Simulation summary

(0001)-oriented Ru with a (2×2) superstructure of hcp-bound O (one O per four surface Ru atoms), reaction [C6H6N]* + MoO2Cl2 → Cl* + [C6H6N]MoO2Cl* at a full inhibitor layer of aniline (bound by aniline → C6H6N* + ½ H2; 4.0 per nm²), 1.76 nm² periodic slab, gas held at 10 Pa by transition-state theory on rev-vdW-DF2//r2SCAN+rVV10 (remark: not checked against measurements; from a constrained structure, not a true saddle; the product can fall back, so it assumes a further step that takes 1 s; with estimated vibrations) → log10 of the net rate per site in s⁻¹, ignoring competing reactions (250 °C) -22.0, log10 of the net rate per site in s⁻¹, ignoring competing reactions (400 °C) -20.1, log10 of the net rate per site in s⁻¹, ignoring competing reactions (550 °C) -18.8
bare Cu(111), HfCl4 adsorbed on a full inhibitor layer of 1-hexene (bound by BuCHCH2 → C6H11* + ½ H2; 2.7 per nm²), 1.48 nm² cell by transition-state theory on r2SCAN+rVV10 (remark: not checked against measurements; with estimated vibrations) → Arrhenius activation energy of molecular desorption (250 °C) 0.51 eV, log10 of the prefactor of molecular desorption in s⁻¹ (250 °C) 16.5, log10 of the rate constant of molecular desorption in s⁻¹ (150 °C) 10.3, log10 of the rate constant of molecular desorption in s⁻¹ (250 °C) 11.5, log10 of the rate constant of molecular desorption in s⁻¹ (350 °C) 12.3
bare W(110) slab, WF6 adsorbed, in-plane cell area 1.13 nm² by r2SCAN+rVV10 (remark: a lower, reacted state exists) → change in the cell's dipole moment on adsorption (positive if its positive end points outward) -0.34 e Å, change in work function on adsorption 0.55 eV, zero-point correction to the adsorption energy 0.01 eV, harmonic entropy of adsorption (250 °C, 1 bar) -174 J/(mol K)
amorphous SiO2 with 4.1 OH per nm², bis(N,N'-diisopropylacetamidinato)cobalt adsorbed on a full inhibitor layer of (dimethylamino)trimethylsilane (bound by SiMe3(NMe2) + H* → SiC3H9* + C2H7N; 2.8 per nm²), less one molecule per cell,, 1.45 nm² cell, gas at 10 Pa by transition-state theory on ωB97M-V//r2SCAN+rVV10 (remark: not checked against measurements; one patch of a glass that a learned potential made; the slab has a lower form; with estimated vibrations) → log10 of the equilibrium fractional coverage by the intact molecule, ignoring reactions (250 °C) -8.0
bare Pt(111) slab, reaction Ru(cymene)(chd) → Ru(chd)* + cymene* (Ru(cymene)(chd) = (1,3-cyclohexadiene)(p-cymene)ruthenium), 1.07 nm² periodic slab, gas held at 10 Pa by transition-state theory on optB88-vdW//r2SCAN+rVV10 (remark: r2SCAN+rVV10 missed its lab check on sticking probabilities; crowded by its periodic images; from a constrained structure, not a true saddle; its electronic state is in doubt; the adsorbed molecule has a nearly broken bond; with estimated vibrations) → Arrhenius activation energy of the reaction from the adsorbed state (250 °C) 0.35 eV, log10 of the rate constant of the reaction from the adsorbed state in s⁻¹ (250 °C) 9.2, log10 of the forward rate per site in s⁻¹, ignoring the reverse reaction (250 °C) 4.1
amorphous HfO2 surface with an OH density of 6.7 nm⁻², reaction HfCl4 → HfCl3* + Cl* at a full inhibitor layer of butyl(dimethylamino)dimethylsilane (bound by SiMe2(nBu)(NMe2) + H* → SiC6H15* + C2H7N; 2.5 per nm²), in-plane cell area 1.19 nm² by HSE06-D3(BJ)//r2SCAN+rVV10 (remark: not checked against measurements; one patch of a glass that a learned potential made; the top may be a constrained point on the way into the layer; the top of the way in, as none of the reaction's own was located) → transition-state energy (relative to the separated reactants) 0.54 eV, shift of the transition-state energy by the inhibitor (inhibited less uninhibited surface, each at its best site) 2.91 eV
amorphous Ta2O5 with 4.7 OH per nm², bis(cyclopentadienyl)dihydridomolybdenum adsorbed, 1.27 nm² cell by r2SCAN+rVV10 (remark: one patch of a glass that a learned potential made; the slab has a lower form) → shortest distance from the molecule's H to the surface's Ta 2.21 Å, net Bader charge of the adsorbed molecule 0.10 e
OH-terminated wurtzite ZnO(0001) with a bridging hydroxyl density of 5.6 nm⁻², reaction Ru(tmm)(CO)3 → Ru(tmm)(CO)2* + CO (Ru(tmm)(CO)3 = tricarbonyl(trimethylenemethane)ruthenium) at a full inhibitor layer of (dimethylamino)trimethylsilane (bound by SiMe3(NMe2) + H* → SiC3H9* + C2H7N; 2.8 per nm²), less one molecule per cell,, in-plane cell area 1.44 nm² by ωB97M-V//r2SCAN+rVV10 (remark: not checked against measurements; the polar slab has an unscreened field) → reaction energy (from the separated reactants to the adsorbed products) 0.30 eV, reaction energy (from the separated reactants to the separated products) 0.14 eV
a-Si3N4 surface bearing 4.3 NH2 groups and 4.3 NH groups per nm², reaction N-H* + Ru(EtCp)2 → N-Ru(EtCp)* + EtCpH (Ru(EtCp)2 = bis(ethylcyclopentadienyl)ruthenium) at a full inhibitor layer of octylphosphonic acid (bound by OctPO3H2 + NH2* → PC8H18O3* + NH3; 4.3 per nm²), less one molecule per cell,, 1.16 nm² periodic slab, gas held at 10 Pa by transition-state theory on ωB97M-V//r2SCAN+rVV10 (remark: not checked against measurements; from a constrained structure, not a true saddle; its edge-sharing tetrahedra may be unusually reactive; one patch of a glass that a learned potential made; the reference layer relaxed to a lower form; the slab has a lower form; with estimated vibrations) → log10 of the rate constant of the reaction from the adsorbed state in s⁻¹ (250 °C) -53.6
TiN(111), with a full layer of O in the places of the next N, and H on one O in three, carrying the product of O-H* + Ru(dmbd)(CO)3 → O-Ru(CO)3(dmbd·H)*, reaction Ru(CO)3(dmbd·H)* + H2 → RuH(CO)3* + dmbd·H2, 0.93 nm² cell by r2SCAN+rVV10 (remark: the reference surface relaxed to a lower form) → Bader charge of the reacting Ru atom at the transition state 0.77 e, Bader charge of the reacting C atom at the transition state -0.24 e
amorphous WO3 with 4.1 OH per nm² (a model of tungsten's native oxide), carrying the product of O-H* + Ru(dmbd)(CO)3 → O-Ru(CO)3(dmbd·H)*, H2 adsorbed, 1.46 nm² periodic slab, gas held at 10 Pa by transition-state theory on r2SCAN+rVV10 (remark: not checked against measurements; one patch of a glass that a learned potential made) → log10 of the equilibrium fractional coverage by the intact molecule, ignoring reactions (250 °C) -7.8
distorted bare cubic TaN(100) surface, reaction Ru(chd)(CO)3 → C9H7O3Ru* + H* (by C-H scission, on the surface's metal atoms; Ru(chd)(CO)3 = tricarbonyl(1,3-cyclohexadiene)ruthenium), 1.54 nm² periodic slab, gas held at 10 Pa by transition-state theory on rev-vdW-DF2//r2SCAN+rVV10 (remark: this method missed its lab check on sticking probabilities; a structure isn't fully relaxed; assumes that the H is carried off; its electronic state is in doubt; other bonds change too; the ideal slab's distortion is peculiar to this cell) → log10 of the net rate per site in s⁻¹, ignoring competing reactions (150 °C) 0.0, log10 of the net rate per site in s⁻¹, ignoring competing reactions (250 °C) 2.5, log10 of the net rate per site in s⁻¹, ignoring competing reactions (350 °C) 3.9, log10 of the net rate per site in s⁻¹, ignoring competing reactions (450 °C) 4.1
bare Ir(111) slab, reaction HfCl4 → HfCl3* + Cl* at a full inhibitor layer of aniline (bound by aniline → aniline*; 1.3 per nm²), 1.59 nm² periodic slab, gas held at 10 Pa by transition-state theory on r2SCAN+rVV10 (remark: not checked against measurements; the product can fall back, so it assumes a further step that takes 1 s; with estimated vibrations) → log10 of the net rate per site in s⁻¹, ignoring competing reactions (150 °C) -1.0, log10 of the net rate per site in s⁻¹, ignoring competing reactions (250 °C) -0.6, log10 of the net rate per site in s⁻¹, ignoring competing reactions (350 °C) -0.4
bare C54-phase TiSi2(001), reaction C5H4N* + H2 → pyridine + H* at a full inhibitor layer of pyridine (bound by pyridine → C5H4N* + H*; 3.8 per nm²), in-plane cell area 1.57 nm² by r2SCAN+rVV10 (remark: this method missed its lab check on layers' densities and losses; the slab has a lower form) → reaction energy (from the separated reactants to the separated products, with the surface annealed) 1.34 eV
hydroxylated (-111) surface of monoclinic ZrO2, with 4.5 bridging OH groups per nm², reaction [C2H3O2]* + HfCl4 → Cl* + [C2H3O2]HfCl3* at a full inhibitor layer of acetic acid (bound by AcOH + OH* → C2H3O2* + H2O; 4.5 per nm²), less one molecule per cell,, in-plane cell area 1.33 nm² by r2SCAN+rVV10 (remark: an unconfirmed saddle) → reacting Hf-O distance at the transition state 2.23 Å, reacting Cl-Zr distance at the transition state 3.65 Å, reacting Hf-Cl distance at the transition state 2.47 Å, reacting O-Zr distance at the transition state 2.94 Å
amorphous MoO3, OH coverage 4.1 nm⁻² (native MoOx model), reaction [C2H5O]* + Ru(tmm)(CO)3 → [C2H5O]Ru(tmm)(CO)2* + CO (Ru(tmm)(CO)3 = tricarbonyl(trimethylenemethane)ruthenium) at a full inhibitor layer of ethanol (bound by EtOH + OH* → C2H5O* + H2O; 3.4 per nm²), 1.46 nm² periodic slab, gas held at 10 Pa by transition-state theory on rev-vdW-DF2//r2SCAN+rVV10 (remark: not checked against measurements; a higher saddle may lie on the way; a structure isn't fully relaxed; no saddle was found; one patch of a glass that a learned potential made; the products lie above the transition state; with estimated vibrations) → log10 of the net rate per site in s⁻¹, ignoring competing reactions (150 °C) -14.3, log10 of the net rate per site in s⁻¹, ignoring competing reactions (250 °C) -11.3, log10 of the net rate per site in s⁻¹, ignoring competing reactions (350 °C) -9.2
bare NiSi(010) surface, indexed in Pnma with b as the shortest axis, reaction [C4H9S]* + MoCl5 → Cl* + [C4H9S]MoCl4 at a full inhibitor layer of butanethiol (bound by BuSH → C4H9S* + H*; 4.4 per nm²), 1.13 nm² periodic slab, gas held at 10 Pa by transition-state theory on rev-vdW-DF2//r2SCAN+rVV10 (remark: not checked against measurements; each molecule is taken to wait as the bound ion; from a constrained structure, not a true saddle; other bonds change too; the adsorbed precursor is ionized, so this holds only at about one per cell; the products lie above the transition state; the slab has a lower form; with estimated vibrations) → log10 of the net rate per site in s⁻¹, ignoring competing reactions (250 °C) -2.0, log10 of the net rate per site in s⁻¹, ignoring competing reactions (400 °C) -1.7, log10 of the net rate per site in s⁻¹, ignoring competing reactions (550 °C) -1.4
bare Mo(110), MoO2Cl2 adsorbed on a full inhibitor layer of tris(dimethylamino)(methyl)silane (bound by SiMe(NMe2)3 → SiC5H15N2* + C2H6N*; 1.3 per nm²), less one molecule per cell,, 1.54 nm² cell by rev-vdW-DF2//r2SCAN+rVV10 (remark: not checked against measurements) → molecular adsorption energy (negative if bound) -4.86 eV
bare (100)-oriented Ge surface reconstructed into a p(2×2) pattern of tilted dimers, reaction Ge2H6 → GeH3* + GeH3*, 1.28 nm² periodic slab, gas held at 10 Pa by transition-state theory on HSE06-D3(BJ)//r2SCAN+rVV10 (remark: r2SCAN+rVV10 missed its lab check on sticking probabilities; a lower path may exist; an approximate top, which may be no true saddle) → log10 of the net rate per site in s⁻¹, ignoring competing reactions (150 °C) 2.8, log10 of the net rate per site in s⁻¹, ignoring competing reactions (250 °C) 2.3, log10 of the net rate per site in s⁻¹, ignoring competing reactions (350 °C) 2.0, log10 of the net rate per site in s⁻¹, ignoring competing reactions (450 °C) 1.8
Si(100)-(2×1), with one H on each dimer atom, carrying the product of Si-H* + MoCp2H2 → Si-MoH2(C5H5)* + CpH, reaction MoH2(C5H5)* + H2 → MoH3* + CpH, 1.18 nm² periodic slab, gas held at 10 Pa by transition-state theory on r2SCAN+rVV10 (remark: not checked against measurements; the precursor's own reaction is doubtful) → Arrhenius activation energy of desorption of the gaseous product (250 °C) 2.76 eV, log10 of the prefactor of desorption of the gaseous product in s⁻¹ (250 °C) 18.2, log10 of the rate constant of desorption of the gaseous product in s⁻¹ (250 °C) -8.5
bare WC(0001), ending in W, tetrakis(dimethylamido)hafnium adsorbed on a full inhibitor layer of aniline (bound by aniline → C6H6N* + ½ H2; 3.4 per nm²), less one molecule per cell,, 0.88 nm² cell by transition-state theory on optB88-vdW//r2SCAN+rVV10 (remark: not checked against measurements; crowded by its periodic images; the layer has a lower form; with estimated vibrations) → Arrhenius activation energy of molecular desorption (250 °C) 1.26 eV, log10 of the rate constant of molecular desorption in s⁻¹ (150 °C) 4.1, log10 of the rate constant of molecular desorption in s⁻¹ (250 °C) 7.0, log10 of the rate constant of molecular desorption in s⁻¹ (350 °C) 8.9
model native oxide of Cu: Cu2O(100), bridging OH coverage 5.6 per nm², reaction O-H* + HfCl4 → O-HfCl3* + HCl at a full inhibitor layer of acetylacetone (enol) (bound by Hacac + OH* → C5H7O2* + H2O; 2.8 per nm²), less one molecule per cell,, 1.43 nm² periodic slab, gas held at 10 Pa by transition-state theory on rev-vdW-DF2//r2SCAN+rVV10 (remark: not checked against measurements; the inhibitors move aside, over an unknown barrier; with estimated vibrations) → log10 of the rate constant of the reaction from the adsorbed state in s⁻¹ (250 °C) 2.8, log10 of the reverse rate constant in s⁻¹ (250 °C) 11.3, log10 of the reaction probability per collision (250 °C) -0.1